First-principles data

| Compound | Symmetry | System | Functional | Remark | Result |
|---|---|---|---|---|---|
| α-Al$_{2}$O$_{3}$ | - | cobalt interstitial defect, in the lowest-energy configuration along its migration path | PBEsol | the supercell may bias an open shell's anisotropy; not checked against measurements | lowest principal elastic dipole moment at charge +3 and E$_{F}$ = E$_{v}$ (positive sign: defect expands the lattice) 6.3 eV; intermediate principal double-force moment of the defect (elastic dipole, positive = expansive), charge +3, Fermi level at the top of the valence band 6.3 eV; largest principal value of the elastic dipole tensor in charge state +3 with the Fermi level at the VBM (positive for lattice expansion) 40.9 eV |
| wurtzite BeO | P6$_{3}$mc, hexagonal | nickel interstitial defect, in the lowest-energy configuration along its migration path | r²SCAN | a rival form or path lies close; not checked against measurements | lowest eigenvalue of the elastic dipole tensor in charge state 0 (positive for lattice expansion) 18.5 eV; middle principal value of the elastic dipole tensor P$_{ij}$ at q = 0 (positive = expands the crystal) 26.0 eV; elastic dipole tensor, max. principal value (q = 0, > 0 for expansion) 28.0 eV |
| Si-I | - | substitutional tin next to substitutional zinc, ground-state structure at each charge state q | DD-r2SCAN | - | lowest principal elastic dipole moment at charge -1 and E$_{F}$ = E$_{v}$ (positive sign: defect expands the lattice) 1.9 eV; intermediate principal double-force moment of the defect (elastic dipole, positive = expansive), charge -1, Fermi level at the top of the valence band 10.6 eV; largest principal value of the elastic dipole tensor in charge state -1 with the Fermi level at the VBM (positive for lattice expansion) 10.6 eV |
| zinc blende GaAs | - | gallium-on-arsenic antisite defect next to a lithium interstitial defect, ground-state structure at each charge state q | r²SCAN | - | lowest eigenvalue of the elastic dipole tensor in charge state 0 (positive for lattice expansion) 0.7 eV; middle principal value of the elastic dipole tensor P$_{ij}$ at q = 0 (positive = expands the crystal) 6.3 eV; elastic dipole tensor, max. principal value (q = 0, > 0 for expansion) 7.8 eV |
| B4 ZnO | - | substitutional silver impurity at the zinc site next to a substitutional indium impurity at the zinc site, ground-state structure at each charge state q | DD-r2SCAN | not checked against measurements | lowest principal elastic dipole moment at charge +1 and E$_{F}$ = E$_{v}$ (positive sign: defect expands the lattice) 10.4 eV; intermediate principal double-force moment of the defect (elastic dipole, positive = expansive), charge +1, Fermi level at the top of the valence band 13.7 eV; largest principal value of the elastic dipole tensor in charge state +1 with the Fermi level at the VBM (positive for lattice expansion) 18.6 eV |
| CaF2 | Fm-3m | O on F's site next to a vacancy of F, in its lowest form at each charge | DD-r2SCAN | the supercell may bias an open shell's anisotropy; not checked against measurements | lowest principal elastic dipole moment at charge +1 and E$_{F}$ = E$_{v}$ (positive sign: defect expands the lattice) 1.2 eV; intermediate principal double-force moment of the defect (elastic dipole, positive = expansive), charge +1, Fermi level at the top of the valence band 2.0 eV; largest principal value of the elastic dipole tensor in charge state +1 with the Fermi level at the VBM (positive for lattice expansion) 2.4 eV |
| monoclinic ZrO2 | P21/c | Cl on O's site next to Ge on Zr's site, in its lowest form at each charge | DD-r2SCAN | not checked against measurements | lowest principal elastic dipole moment at charge +1 and E$_{F}$ = E$_{v}$ (positive sign: defect expands the lattice) -4.1 eV; intermediate principal double-force moment of the defect (elastic dipole, positive = expansive), charge +1, Fermi level at the top of the valence band 5.8 eV; largest principal value of the elastic dipole tensor in charge state +1 with the Fermi level at the VBM (positive for lattice expansion) 18.9 eV |
| rutile GeO$_{2}$ | - | substitutional osmium impurity at the germanium site, ground-state structure at each charge state q | DD-r2SCAN | the supercell may bias an open shell's anisotropy; not checked against measurements | lowest eigenvalue of the elastic dipole tensor in charge state 0 (positive for lattice expansion) 5.2 eV; middle principal value of the elastic dipole tensor P$_{ij}$ at q = 0 (positive = expands the crystal) 9.8 eV; elastic dipole tensor, max. principal value (q = 0, > 0 for expansion) 16.8 eV |